the gas-phase reaction Ga(dmae) → Ga + dmae, dmae: 2-dimethylaminoethoxo by a collision-limit estimate on CCSD(T)//PBE0-D3(BJ) (remark: not checked against measurements) -> log₁₀ of the upper-bound high-pressure-limit rate coefficient in s⁻¹ at 200 °C -31.7, log₁₀ of the upper-bound high-pressure-limit rate coefficient in s⁻¹ at 300 °C -23.2, log₁₀ of the upper-bound high-pressure-limit rate coefficient in s⁻¹ at 400 °C -17.2
Ru(0001) (clean surface), C atom (in C10H9Ru; bonded to 2 C and Ru, and to 3 Ru of the surface) of the adsorbed product of the step RuCp2 → C10H9Ru* + H* (RuCp2 dissociates at a C-H bond of a ring), adsorbed at an areal density of 0.99/nm² by PBEsol ΔSCF on r²SCAN+rVV10 geometries (remark: not checked against measurements; the product may have lower forms) -> C 1s XPS chemical shift vs. C bonded to H, 2 C and Ru in RuCp2 vapor with the work function of the adsorbate-free surface added -0.23 eV
perovskite SrTiO3, (110) film at 0% biaxial strain, space group Cm, pseudocubic axes a ≤ b by LDA (remark: the same calculation in PBEsol on the r2SCAN+rVV10 structure missed its lab check; its symmetry isn't settled) -> aa component of the electronic dielectric tensor 6.34, optical dielectric constant along the b axis 6.37, electronic (ion-clamped) permittivity along c 6.32
bare Mo(110), reaction [C4H9S]* + TaCl5 → Cl* + [C4H9S]TaCl4 at a full inhibitor layer of butanethiol (bound by BuSH → C4H9S* + ½ H2; 5.9 per nm²), 1.54 nm² cell by r²SCAN+rVV10 (remark: not checked against measurements) -> energy of the adsorbed products relative to the separated reactants 0.96 eV
wurtzite gallium nitride [No. 186], N-site F (F_N), spin magnetic moments of 0 and 1 μB in charge states +2 and +1, respectively by HSE (remark: one charge is never the lowest (negative U); one vibration describes it poorly; from an extrapolated curve; such barriers missed their lab check, and real ones can be far lower) -> classical e⁻ capture barrier (CCD curve crossing, q_initial = +2) 0.09 eV, Marcus barrier for electron capture in charge state +2 0.12 eV, Eb (Marcus), hole capture, q = +1 0.87 eV
CH3CCH adsorbed on CoAl(110) exposing both Al and Co atoms by RPBE//rev-vdW-DF2 (remark: the same calculation in rev-vdW-DF2 missed its lab check) -> surface binding energy of the adsorbate, Eb (negative if bound) -1.99 eV, formation energy relative to CH4(g) and H2(g) 2.98 eV
substitutional Ru at the Co site 4.3 Å below the Co/Si-terminated CoSi(100) surface by r²SCAN+rVV10 on rescaled rev-vdW-DF2 geometries (remark: the same calculation in rev-vdW-DF2 missed its lab check on pure metals; the slab may have a lower magnetic state; the clean slab may be magnetic) -> reaction energy for substituting Ru for Co, consuming solid Ru and forming ferromagnetic solid Co 0.18 eV
aqueous SiCl(OH)2-Cl + OH⁻ reaction (Si-Cl bond broken), direct reaction in 1 M etchant without forming an adduct, 3 extra explicit solvent waters by ωB97M-V/SMD//B3LYP-D4 (remark: this method missed its lab check) -> Gibbs free energy of activation ΔG‡ at 25 °C for the greatest climb from the reactants or any previously reached minimum 47.2 kJ mol⁻¹, log₁₀(k_TST/s⁻¹) per bond (25 °C, [etchant] = 1 M) 4.5
[MoF4(H2O)2] species in an aqueous medium, octahedral, S = 1 by ωB97M-V/SMD//B3LYP-D4 with no outer waters (remark: a structure keeps a stray imaginary mode) -> smallest WBI between Mo and a bonded F atom 0.63, greatest Wiberg index W(Mo–F) 0.64, Wiberg bond index for Mo–O(aqua) 0.35
zinc-blende aluminum phosphide, Al-site Co (Co_Al), q = -1, S = 3/2, without phonon–carrier scattering, n_def = 1×10²⁰ cm⁻³ by HSE06 (partly with r²SCAN force constants) + T-matrix and Boltzmann transport (remark: the same calculation in r2SCAN missed its lab check on dopants that give free carriers; the defect's scattering is probably a little low; leaves out scattering by the defect's spin or reorientation) -> κ_lat(200 K) 95.0 W/(m·K), κ_lat(400 K) 49.4 W/(m·K), κ_lat(600 K) 33.7 W/(m·K)
wurtzite cadmium selenide, H at an interstitial site (H_i) by r²SCAN+rVV10 -> hydrogen Bader net charge at a total defect charge of +1 -0.08 e, hydrogen Bader net charge at a total defect charge of -1 -0.46 e
low-density a-InGaZnO4 (ρ = 5.53 g/cm³), Ga atom (bonded to 4 O; 2.88 Å from the defect) at an O vacancy holding one H (charge +1; as H on metal; the missing O was bonded to 2 In and 1 Ga; nearest metals In at 2.1 Å, In at 2.2 Å, Ga at 2.9 Å, Zn at 3.8 Å and Zn at 4.1 Å) by HSE06 on r²SCAN geometries (remark: such values missed their lab check; a learned potential made the glass) -> gallium-71 quadrupolar coupling C_Q 29.9 MHz
polar orthorhombic (Pca21) ZrO2 with Si on 6.25% of the cation sites and Ce on 6.25% of the cation sites, stress-free, one quasi-random Zr28Si2Ce2O64 cell by r²SCAN+rVV10 (remark: not checked against measurements) -> a-axis lattice parameter 5.289 Å, cell length b 5.071 Å, cell parameter c 5.083 Å
Cl-decorated O vacancy near the interface of amorphous SiO2 on amorphous InGaZnO4 (interface model 2), 1.2 Å into the a-InGaZnO4 from interface 1 by HSE (remark: one site in one model; the defect moves or rebonds away from this site; a nearby site is lower; a lower structure may be missing; not checked against measurements) -> passivation reaction energy referenced to Cl2 molecules, with the Fermi level at mid-gap of amorphous InGaZnO4 (negative = exothermic) -0.47 eV, ΔE_pass for HCl → passivated defect + 1/2 H2, EF at midgap of a-InGaZnO4 (negative = exothermic) 0.51 eV
reorganized amorphous SiO2 surface with free OH sites after HF adsorption to a coverage of 2.8 nm⁻², surface area of 1.45 nm² per cell by r²SCAN+rVV10 (remark: a rebuilt layer, which a real surface needn't reach; one patch of a glass that a learned potential made) -> average Bader charge on added F atoms coordinated to 1 Si -0.86 e, average F-Si distance for added F with 1 bonded Si neighbors 1.577 Å
amorphous Ga-Zn oxide (Ga:Zn = 5:1), Ga atom (bonded to 4 O; 3.77 Å from the defect) at an O vacancy holding two H (charge +2; as one H on metal and a hydroxyl; the missing O was bonded to 3 Ga; nearest metals Ga at 1.8 Å, Ga at 1.9 Å, Ga at 2.2 Å, Ga at 3.4 Å and Ga at 3.7 Å) by LAK on r²SCAN geometries (remark: such values missed their lab check; a learned potential made the glass; the sign means little, as η is near 1) -> gallium-71 quadrupolar coupling C_Q 23.6 MHz
surface reaction Al(C2H5)3I* + TiI3* → Al(C2H5)2I* + Ti(C2H5)I3* on the Al-terminated γ-TiAl(110) surface by optB88-vdW//rev-vdW-DF2 (remark: the same calculation in rev-vdW-DF2 missed its lab check; the program warned about an electronic state; only an estimate, as no saddle converged) -> Ea relative to separately adsorbed reactants 0.35 eV
Co–Se pair (neutral atoms, isolated), lowest-energy state found, zero impact parameter, as a function of c.m. collision energy by scalar-relativistic CCSD(T) (remark: not checked against measurements) -> distance of closest approach at 3 eV 1.585 Å, distance of closest approach at 10 eV 1.438 Å, distance of closest approach at 30 eV 1.241 Å
gaseous Pd(allyl)F, name: (allyl)fluoropalladium by binary-encounter-Bethe (BEB) theory on Hartree-Fock orbitals with an ωB97M-V threshold (remark: not checked against measurements; Hartree-Fock's electronic state may differ from DFT's) -> kiz (Maxwellian, Te = 2 eV) 2.3e-16 m³/s, kiz (Maxwellian, Te = 3 eV) 1.9e-15 m³/s, kiz (Maxwellian, Te = 5 eV) 1.3e-14 m³/s, kiz (Maxwellian, Te = 10 eV) 7.6e-14 m³/s
copper (111) surface, bare before adsorption, with 4.6 × 10¹⁴ O atoms/cm² adsorbed, removal of one surface atom as CuO(g), surface area of 0.66 nm² per cell by RPBE//r²SCAN+rVV10 (remark: not checked against measurements; an upper bound) -> E_removal (easiest site found, any ligands from the surface) 4.09 eV
gallium zinc oxide (amorphous, 1 Ga per 1 Zn), Zn atom (neighbours O at 1.93, 2.00 and 2.02 Å; H at 1.96 Å; nearest metal Ga at 2.92 Å; 1.96 Å from the defect) at an O vacancy holding one H (charge 0; as H on metal; the missing O was bonded to 2 Ga and 1 Zn; nearest metals Ga at 1.8 Å, Zn at 2.0 Å, Ga at 2.9 Å, Zn at 3.0 Å and Zn at 3.1 Å) by LAK on r²SCAN geometries (remark: a learned potential made the glass; this form is never the stable one in HSE06) -> l = 0 component of the spin population in the atom's PAW augmentation sphere 0.018 electrons, p-projected spin density integrated over the atomic PAW sphere 0.016 electrons, atomic d spin population ρd within the PAW radius 0.021 electrons
β-Si3N4(0001) surface with OH and NH densities of 6.0 and 6.0 nm⁻², respectively, reaction Mo(MeCp)(CO)2(NO) → Mo(MeCp)(CO)(NO)* + CO (Mo(MeCp)(CO)2(NO) = dicarbonyl(methylcyclopentadienyl)(nitrosyl)molybdenum), A = 1.50 nm² per cell by optB88-vdW//r²SCAN+rVV10 (remark: r2SCAN+rVV10 missed its lab check on barriers; a lower path may exist; the slab has a lower form) -> activation barrier from the adsorbed state 1.56 eV, saddle-point energy relative to the isolated reactants 0.66 eV
8-formula-unit SrTiO3 perovskite supercell with 1 Zn substituted for Sr, stress-free, space group Amm2, pseudocubic axes a ≤ b ≤ c by r²SCAN+rVV10 (remark: not checked against measurements; omits the quantum motion that keeps real SrTiO3 non-polar; includes local shifts around the defects) -> mean polar off-centring of titanium along the a axis 0.000 Å, b component of the average Ti polar displacement 0.113 Å, mean Ti polar displacement along the c axis 0.113 Å
clean RuAl(110), surface Ru atom (bonded to 6 Al and 4 Ru, and to C and S of the adsorbate; 0.2 Å above the adsorbate-free surface's top heavy atom) beside reacted thiophene (rearranged), adsorbed at an areal density of 1.00/nm² by r²SCAN+rVV10 (remark: other products may be lower) -> min. Ru-Al bond distance 2.63 Å, longest Ru–Al bond length 2.75 Å, length of the shortest ruthenium–ruthenium bond 2.89 Å, longest Ru-Ru bond distance 3.14 Å, ruthenium–carbon bond distance to the adsorbate 2.12 Å, ruthenium–sulfur bond distance to the adsorbate 2.33 Å
gas-phase dissociation HfCl3(NEt2) → HfCl2(NEt2) + Cl by ωB97M-V//ωB97X-D3(BJ) (remark: not checked against measurements) -> bond dissociation energy D_0 5.35 eV
NiAl(110) with 4.3 chlorine atoms per square nanometre on the terrace, etch step *AlCl2 + *Cl → AlCl3(g) (the Al is an adatom, and takes Cl from the terrace), surface area of 0.92 nm² per cell by RPBE//r²SCAN+rVV10 (remark: not checked against measurements) -> activation barrier 0.21 eV, reverse activation barrier relative to the adsorbed products 0.35 eV, effective activation energy Ea,eff (largest uphill climb from any state to a later one, desorption included) 0.63 eV
rutile modification of TiO2, (100) epilayer at 25% of the pseudomorphic strain on IrO2, SG P42/mnm by G0W0@PBEsol on r²SCAN+rVV10 geometries (remark: not checked against measurements; its symmetry isn't settled) -> computed bandgap energy 3.6 eV
anatase TiO2 [I41/amd], vacancy of O, charge +2, atom: O with 3 Ti at 1.83 to 2.05 Å, 2.4 Å from the defect by r²SCAN ΔSCF (remark: such values missed their lab check) -> O 1s core-level shift (CLS) referenced to the ideal bulk crystal 0.75 eV, initial-state contribution to the O 1s core-level shift relative to the perfect crystal 0.61 eV, final-state contribution to the O 1s core-level shift relative to the perfect crystal 0.14 eV
parallel-stacked bilayer H-MoTe2 sliding from AbA BcB to AbA CaC, ε_biaxial = -1%, registry given bottom first, anions in caps by HSE06-D3(BJ) on r²SCAN+rVV10 geometries (remark: not checked against measurements) -> change in the potential step ΔV = V(vacuum above) − V(vacuum below) 92.9 mV, switchable P_2D (half the absolute change in vertical dipole per area) 0.411 pC/m
4H-silicon carbide [No. 186], C-site S (S_C), 4H polytype, hexagonal C site, neutral charge state, orientationally averaged by HSE06 (partly with r²SCAN force constants) + T-matrix and Boltzmann transport (remark: the same calculation in r2SCAN missed its lab check; from a small supercell, whose images affect the defect strongly) -> defect concentration for a 10% reduction in lattice thermal conductivity at 300 K 7.2e+18 cm^-3, defect concentration for a 50% reduction in lattice thermal conductivity at 300 K 1.4e+20 cm^-3
gallium zinc oxide (amorphous, 2 Ga per 1 Zn), O atom (bonded to 2 Ga and 1 Zn at 1.83 to 1.94 Å), quenched structure 2, no defects by r²SCAN (remark: such values missed their lab check; a learned potential made the glass) -> C_Q (e²qQ/h) of ¹⁷O 2.95 MHz, electric field gradient asymmetry parameter 0.17
amorphous In-Ga oxide (In:Ga = 1:1), O atom (bonded to 3 In and 1 Ga at 1.88 to 2.33 Å), defect-free, quenched sample 1 by r²SCAN (remark: such values missed their lab check; a learned potential made the glass) -> C_Q (e²qQ/h) of ¹⁷O -2.33 MHz, electric field gradient asymmetry parameter 0.85